monolayer H-MoTe2 on a polar monolayer of CuInP2S6 (√3×√3 on 1×1 cells, rotated by 30°, the polar layer strained to fit, the polar layer's dipole towards H-MoTe2, which lies on its side with the Cu) was studied in rev-vdW-DF2 (remark: not checked against measurements), where its layer-layer binding energy equals 21.36 meV/Å², its van der Waals gap (distance between facing atomic planes) equals 3.290 Å and its change in electrostatic potential from the vacuum below to the vacuum above equals 0.565 V.
missing O atom with S added, near the boundary of amorphous Al2O3 on amorphous InGaZnO4 (6.4 Å into the a-InGaZnO4 from interface 1) was studied in TASK (remark: one site in one model; shallow levels aren't counted; its depth differs with its charge), where its lowest-formation-energy charge state with the Fermi level at the valence band edge of amorphous InGaZnO4 equals 2 e and its most stable charge state when EF lies at the CBM of a-InGaZnO4 equals 0.00 e.
Bis(ethylcyclopentadienyl)ruthenium adsorbed on a full inhibitor layer of acetylacetone (enol) (bound by Hacac → C5H7O2* + ½ H2; 2.7 per nm²) on clean Co(0001) (supercell area 1.47 nm², p_gas = 10 Pa) was studied in transition-state theory on rev-vdW-DF2//r²SCAN+rVV10 (remark: not checked against measurements; with estimated vibrations), where its log10(equilibrium coverage) of the molecularly adsorbed species at 250 °C, as a fraction of sites and with reactions neglected equals -8.8.
Within HSE06 on r²SCAN geometries, a Zn atom (bonded to 4 O; to 5 O without the defect; 3.12 Å from the defect) at an O vacancy holding one H (charge -1; as H on metal; the missing O was bonded to 1 In, 1 Ga and 1 Zn; nearest metals Ga at 2.1 Å, Zn at 2.3 Å, Zn at 3.1 Å, In at 3.4 Å and Zn at 3.5 Å) in a-InGaZnO (In:Ga:Zn = 1:3:6) (remark: such values missed their lab check; a learned potential made the glass; it may ionize in a larger cell; metals trap two of the electrons, and in HSE06 such forms are almost never as stable as charge +1) is found to have a ⁶⁷Zn quadrupolar coupling constant C_Q of 18.8 MHz.
the reaction SiH2OCH(CH3)2* → SiHOCH(CH3)2* + H* on Si-terminated C49-TiSi2(021) (axes a < c < b) was studied in harmonic transition-state theory on r²SCAN+rVV10//rev-vdW-DF2 (remark: the same calculation in rev-vdW-DF2 missed its lab check on barriers; the surface itself rearranges), where its log10 of the reverse rate constant in s⁻¹ at 300 °C, per site at unit coverages equals 8.1.
the reaction PO2H(g) → P(O)H(g) + O(g) was studied in r²SCAN-D4//ωB97X-D3(BJ) (remark: not checked against measurements), where its 0 K bond dissociation energy equals 6.00 eV.
Within r²SCAN-D4//ωB97X-D3(BJ), the OH⁻ + GeH(OH)2 fragmentation channel in DEA to gaseous GeH(OH)3 (remark: not checked against measurements) is found to have a thermochemical threshold Eth(0 K) of 2.68 eV.
An O atom (bonded to 1 In, 1 Ga and 2 Zn; 3.87 Å from the defect) at interstitial H (charge -1; as H on metal; nearest metals Ga at 1.7 Å, Ga at 2.0 Å, Zn at 2.9 Å, Ga at 2.9 Å and Ga at 3.4 Å) in a-InGaZnO4 at a low density of 5.53 g/cm³ was studied in r²SCAN (remark: such values missed their lab check; a learned potential made the glass; usually not the lowest form at this charge; includes a lasting rearrangement of the glass), where its NQCC C_Q for ¹⁷O equals -1.64 MHz and its electric field gradient asymmetry parameter equals 0.85.
Within r²SCAN+rVV10, the etch step Cl2(g) → Cl (on 1 O) + Cl (on 3 Y) (Cl2 breaking its Cl-Cl bond) on bare bixbyite Y2O3(111) (1.94 nm² cell) (remark: not checked against measurements) is found to have a product energy minus the sum of the isolated reactant energies of -2.41 eV.
polar orthorhombic (Pca21) HfO2 with Al on 12.5% of the cation sites and compensating vacancies on 3.12% of the O sites ((001) growth plane, 0% biaxial strain, disorder represented by a single quasi-random Hf28Al4O62 supercell) was studied in r²SCAN+rVV10 (remark: a more distorted form of the stress-free polar phase is lower), where its V per cation equals 32.79 Å³, its mean polar shift of the anions from ideal fluorite positions equals 0.200 Å and its mean of the two in-plane normal stresses (positive in tension) equals 0.1 GPa.
Al(CH3)2* + TiCl4* → Al(CH3)2Cl* + TiCl3* on Al3Ti(110) (Al termination) was studied in RPBE//rev-vdW-DF2 (remark: further bonds break past the saddle), where its transition-state energy relative to the separately adsorbed reactants equals 0.60 eV.
Within harmonic transition-state theory on optB88-vdW//rev-vdW-DF2, the reaction HCO* → CH* + O* on Si-terminated NbSi2(10-12) (remark: the same calculation in rev-vdW-DF2 missed its lab check on barriers; the surface itself rearranges) is found to have a log10 of the reverse rate constant in s⁻¹ at 300 °C, per site at unit coverages of -6.4.
The reaction N(surface) + 2 H2O(g) → 2 O(surface) + NH3(g) + 1/2 H2(g) on initially bare TiN(100), after replacing 2.8 N per nm² by 2 O each (0.71 nm² cell) was studied in rev-vdW-DF2//r²SCAN+rVV10 (remark: not checked against measurements; a rebuilt layer, which a real surface needn't reach), where its average ΔE of reaction over the coverage range from zero to the present coverage equals -1.37 eV and its average reaction energy from 1.4 per nm² to this coverage equals -1.39 eV.
Within B3LYP-D4/C-PCM, the second transition state in the aqueous cleavage of the Si-N bond of Si(NH2)2F-NHSiH3 (a cluster model of silicon nitride) by acid hydrolysis with H3O⁺ (3 further explicit waters, etchant at 1 mol/L, associative path; at this point: H transfer) is found to have an interatomic distance r(Si-N) for the bond to the departing group of 1.752 Å and an absolute value of the imaginary frequency of 478 cm-1.
Within DD-RSH-CAM, an As-on-O substitution in HfO2 (hafnia) (P42/nmc) (remark: a further charge may be stable; this method missed its lab check) is found to have a highest thermodynamically stable charge state of 7 e and a q_min (lowest stable charge state) of -1 e.
An Al atom (bonded to 5 O at 1.79 to 2.04 Å; 1.7 Å from the defect's centre; 2.0 Å into the amorphous Al2O3 from the interface) at an O vacancy (charge +2; 0.3 Å into the amorphous Al2O3 from the interface) in a stack of amorphous Al2O3 capped with amorphous ZrO2 was studied in r²SCAN ΔSCF on HSE06 geometries (remark: atoms' shifts narrowly missed their lab check; one small model of the interface; includes a wider rearrangement of the stack; atoms move off their sites; the defect has rebonded away from its first site; the frozen core made Al's shifts 12% off in test molecules; not converged with the cell's size), where its change in the same atom's Al 2p binding energy on introducing the defect equals 0.35 eV.
the gas-phase reaction Sb(OMe)3 + H2O → Sb(OH)(OMe)2 + MeOH was studied in transition-state theory on CCSD(T)//PBE0-D3(BJ) (remark: not checked against measurements; the barrier from the reactants' complex may be much higher), where its base-10 logarithm of the per-molecule reaction rate in s⁻¹ at 200 °C and p(co-reactant) = 100 Pa equals -2.9, its base-10 logarithm of the per-molecule reaction rate in s⁻¹ at 300 °C and p(co-reactant) = 100 Pa equals -2.1 and its base-10 logarithm of the per-molecule reaction rate in s⁻¹ at 400 °C and p(co-reactant) = 100 Pa equals -1.5.
Within ωB97M-V//ωB97X-D3(BJ), gaseous ReH3⁻ (anion of: rhenium trihydride) (remark: the ion may have a lower form) is found to have a spin multiplicity of the ground state of 4.
In the lab, Ge (Fd-3m) shows a defect level above the valence band of 0.087 eV (for Hg, double acceptor, first level). Within r²SCAN, Hg on Ge's site in diamond-cubic Ge (Fd-3m) (net spin 1 μB at charge -1 and 0 μB at charge -2) (remark: depends on the cell's size; this method missed its lab check) is found to have a (−/2−) defect level above the top of the valence band of 0.26 eV and a (−/2−) defect level below the bottom of the conduction band of 0.19 eV.
Within ωB97M-V//ωB97X-D3(BJ), the gas-phase dissociation TaI3⁺ → TaI2 + I⁺ (remark: not checked against measurements; includes a large, rough spin-orbit shift; a ground state's spin is unsure) is found to have an E_diss at 0 K of 6.47 eV.
Within transition-state theory on r²SCAN+rVV10, the reaction [C6H6N]* + Ru(tmm)(CO)3 → [C6H6N]Ru(tmm)(CO)2* + CO (Ru(tmm)(CO)3 = tricarbonyl(trimethylenemethane)ruthenium) at a full inhibitor layer of aniline (bound by aniline → C6H6N* + H*; 1.4 per nm²), less one molecule per cell, on amorphous SiO2 dried to 1.4 free OH per nm², with strained Si atoms exposed (supercell area 1.45 nm², p_gas = 10 Pa) (remark: not checked against measurements; an unconfirmed saddle; one patch of a glass that a learned potential made; the separated products may be too high; the slab has a lower form; with estimated vibrations) is found to have a log10 of the net turnover frequency in s⁻¹ at 150 °C, neglecting competing reactions of -18.5, a log10 of the net turnover frequency in s⁻¹ at 250 °C, neglecting competing reactions of -15.2 and a log10 of the net turnover frequency in s⁻¹ at 350 °C, neglecting competing reactions of -12.9.
Within ωB97M-V/SMD//B3LYP-D4 with 12 explicit outer waters, [In(CH2N5)(CH3N5)(OH)(H2O)3]⁺ dissolved in water (octahedral, singlet, ligand bound by 2 ring N, protonated at ring N; ligand, in any protonation state: 5-aminotetrazolate) is found to have a total outer-water charge (IAO) of 0.22 e.
Within PBE0-D3(BJ)//ωB97X-D3(BJ), the gas-phase dissociative electron attachment e⁻ + Zn(NHMe) → Zn + NHMe⁻ (remark: not checked against measurements) is found to have a thermochemical threshold Eth(0 K) of 0.38 eV.
An As-on-O substitution in periclase (magnesium oxide) (charge-neutral paramagnetic centers with 1 unpaired electron, N_def = 1×10^20 cm^-3) was studied in r²SCAN + T-matrix and Boltzmann transport (remark: this method missed its lab check; leaves out scattering by the defect's spin or reorientation), where its κ_lat at 300 K with the defects modeled as pure mass disorder equals 44.8 W/m·K and its κL (300 K, defect IFC perturbation only) equals 32.5 W/m·K.